DFT results

When Fe2 Ge1(10-10) (P-62m, no. 189) (11.4 Å film) is calculated with r2SCAN, the surface energy σ is 1.6 J/m².
When the (11-20) surface of BaOsCoO6 (P312) (7.6 Å film) is calculated with PBEsol (remark: doubtful), the surface energy σ is 0.9 J/m².
We ran PBEsol on O1 Sc2 Zr1(11-20) (P6_3/mmc, no. 194) (6.3 Å film) and found that its electronic density of states near the Fermi level (within about 0.2 eV) is 0.997 states/eV per atom.
When the point defect Si(Ga) in Ba2 Ga1 Mg2 (P-1, no. 2) (1 in 6) is calculated with PBEsol, the electronic density of states near the Fermi level (within about 0.4 eV) is 0.686 states/eV per atom.
We ran SevenNet-l3i5 (machine-learned potential) on As2 Ba1 Ni1 Zn1 (I-4m2, no. 119) and found that its ΔE_f is -0.6 eV/atom.
When Ba3 Cu1 In1 (C2/m, no. 12) is calculated with PET-OMAD-S (machine-learned potential), the atomic volume is 39 Å^3/atom.
We ran LDA on the point defect Fe(Cu) in Au3 Cu2 (I4/mmm, no. 139) (1 in 10) and found that its electronic density of states near the Fermi level (within about 0.4 eV) is 0.403 states/eV per atom, its spin polarization near the Fermi level is -35.99 %, its total spin magnetic moment of the cell is 3.158 μB and its largest on-site spin moment is 2.842 μB.
We ran r2SCAN+SOC on the point defect Ca(Sc) (8-fold site) in Sc5 Si3 (P6_3/mcm, no. 193) (1 in 30) and found that its electronic density of states near the Fermi level (within about 0.4 eV) is 0.587 states/eV per atom.
When Ga2 La1 Sc1(110) (Fm-3m, no. 225) (12.5 Å film) is calculated with r2SCAN+SOC, the electronic density of states near the Fermi level (within about 0.2 eV) is 0.662 states/eV per atom.
When the point defect V(O)^{0} (3-fold site) in Fe3 O3 S2 Sr2 (Pbam, no. 55) (40-atom cell, from the pure elements) is calculated with LDA (remark: doubtful: it includes the strain energy of another functional's geometry), the E_form is 4.3 eV.
We ran PBEsol on a neutral Mg-on-Sn antisite in Mg7InSn2 (I4/mmm) (30-atom cell) and found that its electronic density of states near the Fermi level (within about 0.4 eV) is 0.324 states/eV per atom.
When the point defect S(i)^{0} in In1 S2 Y4 (P2_1/m, no. 11) (28-atom cell) is calculated with BEEF-vdW, the electronic density of states near the Fermi level (within about 0.4 eV) is 0.600 states/eV per atom.